Calculated properties

[PW6B95-D3(BJ)//ωB97X-D3(BJ)] the gas-phase silylation AlH(CH3)2 + SiH2Cl2 → Al(SiHCl2)(CH3)2 + H2 (remark: not checked against measurements): ΔH of reaction at 298 K = 1.6 kJ mol⁻¹
[HSE06 on r2SCAN+rVV10 geometries] tetragonal (P42/nmc) HfO2 with Sc on 6.25% of the cation sites, compensating vacancies on 1.56% of the O sites and uncompensated vacancies on 3.12% of the O sites, stress-free, one quasi-random Hf30Sc2O61 cell (remark: not checked against measurements; the tetragonal cell is distorted, and is tetragonal only on average): calculated bandgap (counting any defect levels) = 2.07 eV
[HSE] beta-Ga2O3 (space group C2/m), P on Ga's site, on the 4i site with 4 O neighbours at a mean 1.85 Å (remark: a further charge may be stable): upper limit of the stable charge-state range = 2 e, lower limit of the stable charge states = 0.00 e
[DD-r2SCAN] InGaZnO4 (space group P2/m), hydrogen in an interstitial position paired with fluorine in an interstitial position, ordered cations, spin moment of 2 μB in the +2 charge state and 1 μB in the +1 charge state (remark: the same atoms are lower as another defect; from an extrapolated curve; such barriers missed their lab check, and real ones can be far lower): classical thermal barrier for electron capture from the 1D configuration-coordinate model, starting charge state +2 = 0.96 eV, electron capture barrier from Marcus theory (initial charge state +2) = 0.92 eV, classical barrier for hole capture at charge state +1 (configuration-coordinate diagram) = 0.06 eV, Marcus activation energy for hole capture by the defect in charge state +1 = 0.06 eV
[HSE] zinc-blende GaAs (space group F-43m), Ti on Ga's site, in its lowest form at each charge: algebraically smallest eigenvalue of Pij, the elastic dipole tensor, in the 0 charge state (positive if the crystal expands) = 2.2 eV, median of the three elastic dipole tensor eigenvalues for the defect with charge 0 (positive when the crystal tends to expand) = 2.2 eV, maximum eigenvalue of the elastic dipole tensor Pij for q = 0 (positive = expansive) = 3.7 eV
[rev-vdW-DF2] hexagonal Ni3N (remark: not checked against measurements): ΔGf(200 °C) from Ni(s) and N2(g, 1 bar), harmonic approximation = 0.079 eV/atom, ΔGf(300 °C) from Ni(s) and N2(g, 1 bar), harmonic approximation = 0.099 eV/atom, ΔGf(400 °C) from Ni(s) and N2(g, 1 bar), harmonic approximation = 0.119 eV/atom
[a collision-limit estimate on CCSD(T)//PBE0-D3(BJ)] gas-phase reaction IrCp(C2H4)(CO) → IrCp(CO) + C2H4 (remark: not checked against measurements; a ground state's spin is unsure): log10(k∞,max/s⁻¹) at 200 °C = -9.3, log10(k∞,max/s⁻¹) at 300 °C = -4.3, log10(k∞,max/s⁻¹) at 400 °C = -0.9
[ωB97M(2)//PBE0-D3(BJ)] gas-phase reaction SnH3(NH2) → SnH2(NH2) + H: ΔH_diss(298 K) of the bond = 307.2 kJ mol⁻¹